Calculated properties

A (20-21)-oriented surface of hexagonal strontium palladium phosphide Sr3Pd2P3 [P-62m, no. 189] was studied in r2SCAN meta-GGA, where its specific surface energy equals 0.86 J/m^2.
A (2 1 0)-oriented surface of monoclinic ordered CuGaTe1.5S0.5 [C2, no. 5] was studied in r2SCAN+rVV10, where its specific surface energy equals 0.55 J/m^2.